DFT results

Task: estimate the r2SCAN+rVV10 result for KB3O5 (P21/c).
Answer: E$_f$ -2.60 eV per atom
Experimentally, K2B6O10 (phase not stated) has a formation enthalpy of -1107.4 kcal/mol (polycrystal, 298 K, solution calorimetry).

Task: estimate the PBE result for lithium metaborate (P4$_1$2$_1$2, tetragonal).
Answer: E$_f$ -2.36 eV per atom
Measurements on LiBO2 (P21/c) find a formation enthalpy of -243.4 kcal/mol (298 K, solution calorimetry).

Task: estimate the r2SCAN+D3 result for C2H4O2Se2 (P21).
Answer: E$_f$ -0.35 eV per atom

Task: estimate the r2SCAN result for Ru$_2$Cr$_2$C (P$\bar{3}$m1, trigonal) (no spin).
Answer: E$_f$ 0.08 eV per atom

Q: What does PBE give for Nb$_4$O$_3$ (Pm$\bar{3}$m, cubic)?
A: The E$_f$ is -1.27 eV per atom.

Task: estimate the r2SCAN result for VNiSn (F-43m).
Answer: E$_f$ -0.12 eV per atom

Q: What does PBE give for beryllium oxide (P4$_2$/mnm, tetragonal)?
A: The E$_f$ is -2.72 eV per atom.
Measurements on BeO (P63mc) find a formation enthalpy of -611 kJ/mol (from combustion enthalpy of the element).

Task: estimate the r2SCAN result for Pt$_2$Lu$_3$ (R$\bar{3}$, rhombohedral).
Answer: E$_f$ -1.17 eV per atom

Task: estimate the r2SCAN+U result for V$_2$NbFeO$_8$ (Cmmm, orthorhombic).
Answer: E$_f$ -2.44 eV per atom

Task: estimate the r2SCAN result for Fe2O3 (P-31c).
Answer: E$_f$ -1.58 eV per atom
Measurements on Fe2O3 (α, R-3c) find a formation enthalpy of -824.2 kJ/mol (298 K).

Q: What does r2SCAN+D4 give for SeOBr2 (P21/c)?
A: The E$_f$ is -0.34 eV per atom.
Measurements on SeOBr2 (phase not stated) find a formation enthalpy of -140 kJ/mol (298.15 K).

Task: estimate the revPBE+D3 result for S8O (Cmc21).
Answer: E$_f$ -0.10 eV per atom

Q: What does r2SCAN+U give for KMnPO4 (R-3)?
A: The E$_f$ is -2.48 eV per atom.

Q: What does r2SCAN give for VSc$_2$MnO$_6$ (R3, rhombohedral)?
A: The E$_f$ is -3.09 eV per atom.

Task: estimate the r2SCAN+U result for V$_8$KO$_{20}$ (Pmm2, orthorhombic).
Answer: E$_f$ -2.32 eV per atom

Task: estimate the r2SCAN result for TaRh$_2$SbO$_8$ (Imm2, orthorhombic).
Answer: E$_f$ -1.69 eV per atom

Task: estimate the r2SCAN result for Re7CoN2 (P-6m2).
Answer: E$_f$ -0.04 eV per atom

Task: estimate the r2SCAN+U result for AuNiF$_6$ (R$\bar{3}$, rhombohedral).
Answer: E$_f$ -1.51 eV per atom

Task: estimate the r2SCAN result for Ga$_4$Ir$_4$Ca (Imm2, orthorhombic).
Answer: E$_f$ -0.40 eV per atom

Task: estimate the r2SCAN result for TcO$_2$·2H$_2$O (C2/c, monoclinic).
Answer: E$_f$ -1.17 eV per atom

Task: estimate the r2SCAN result for Al$_2$ZrSc (R3m, rhombohedral).
Answer: E$_f$ -0.49 eV per atom

Task: estimate the r2SCAN result for MnCr2O5 (C2/c).
Answer: E$_f$ -2.24 eV per atom

Q: What does r2SCAN+D4 give for SiH$_4$F$_2$·H$_2$O (P2$_1$, monoclinic)?
A: The E$_f$ is -1.04 eV per atom.

Task: estimate the r2SCAN+U result for Cs5Co2O6(O2) (Immm).
Answer: E$_f$ -1.20 eV per atom